Co in P63/mmc, free-standing 1.19 nm thick (0001) film, 6 atomic layers, with 9.6 H atoms/nm² adsorbed in an ordered layer on the top face | RPBE on rescaled PBEsol geometries (remark: not checked against measurements) | adsorption energy per H atom (against ½ H2, negative if bound, without zero-point energy): -0.36 eV